reaction cyclo[CH2CH2CH2CHCHCH]* → chd* + H* on Si/Ti-terminated Ti5Si3(0001), chd: 1,3-cyclohexadiene | optB88-vdW//rev-vdW-DF2 (remark: not checked against measurements; the program warned about an electronic state) | reaction energy for separately adsorbed reactants and products: -1.06 eV
amorphous In-Ga-Zn oxide (In:Ga:Zn = 5:1:3), Zn atom (bonded to 4 O; 3.01 Å from the defect) at an O vacancy holding one H (charge +1; as H on metal; the missing O was bonded to 3 In and 1 Zn; nearest metals Zn at 1.9 Å, In at 2.1 Å, In at 2.2 Å, In at 2.8 Å and Zn at 3.0 Å) | HSE06 on r²SCAN geometries (remark: such values missed their lab check; a learned potential made the glass) | ⁶⁷Zn C_Q: -27.6 MHz